Computed values

With HSE06 hybrid DFT, we obtain for the Au_Si–H complex near the Si(001)/SiO₂ interface (3.6 Å from interface 1 on the Si side) (remark: one site in one model; one charge is only metastable; not checked against measurements) a +1/0 CTL with respect to the VBM of Si of -0.10 eV and a -1/-2 CTL with respect to the VBM of Si of 1.29 eV.